{"formula": "In2AlP3", "sg": "P3m1", "xc": "PET-OMAD-S (machine-learned potential)", "formation energy [eV/atom]": -0.30}
{"formula": "HfN₄Nb₂Ti", "sg": "#10", "xc": "r²SCAN+rVV10", "remark": "doubtful: it includes the strain energy of another functional's geometry", "formation energy [eV/atom]": -1.60}
{"formula": "CuO₄S", "sg": "#216", "xc": "SevenNet-0 (machine-learned potential)", "formation energy [eV/atom]": -0.97, "expt.": "CuO4S (orthorhombic, Pnma): formation enthalpy = -769.9 kJ/mol (298 K)"}
{"formula": "D022 Al₃Ti", "xc": "GGA-PBE", "formation energy [eV/atom]": -0.41, "expt.": "formation enthalpy = -145.2 kJ/mol (from fcc Al and alpha-Ti)"}
{"formula": "YSc2AlN4", "sg": "Pmm2", "xc": "GGA-PBEsol", "formation energy [eV/atom]": -1.69}
{"formula": "Ge₂Sb₃ScSe₄Te₄", "sg": "#8", "xc": "GGA-PBE", "remark": "doubtful: it includes the strain energy of another functional's geometry", "formation energy [eV/atom]": -0.26}
{"formula": "C₂SiZr", "sg": "#160", "xc": "vdW-DF-cx", "formation energy [eV/atom]": -0.02}
{"formula": "HfO₆Pb₂Zr", "sg": "#160", "xc": "SevenNet-l3i5+D3(BJ) (machine-learned potential)", "formation energy [eV/atom]": -2.56}
{"formula": "GeLaMn₅Pr₂", "sg": "#74", "xc": "GGA-PBE", "formation energy [eV/atom]": 0.18}
{"formula": "Mn2Fe2V2O9", "sg": "P-3c1", "xc": "PBE+U", "formation energy [eV/atom]": -2.09}
{"formula": "Ge₃V", "sg": "#223", "xc": "PET-OMat-S (machine-learned potential)", "formation energy [eV/atom]": 0.18}
{"formula": "CLa₃Y", "sg": "#221", "xc": "LAK", "remark": "doubtful: it includes the strain energy of another functional's geometry", "formation energy [eV/atom]": 0.11}
{"formula": "Nb₂O₆SnSr", "sg": "#123", "xc": "vdW-DF-C09", "formation energy [eV/atom]": -2.70}
{"formula": "B₃Ga₂InN₆", "sg": "#156", "xc": "LDA", "remark": "doubtful: it includes the strain energy of another functional's geometry", "formation energy [eV/atom]": -0.46}
{"formula": "F₆NbPb₂Sc", "sg": "#38", "xc": "r²SCAN+rVV10", "formation energy [eV/atom]": -2.59}
{"formula": "B₃GaN₂P₂", "sg": "#156", "xc": "PBE+D3(BJ)", "formation energy [eV/atom]": -0.26}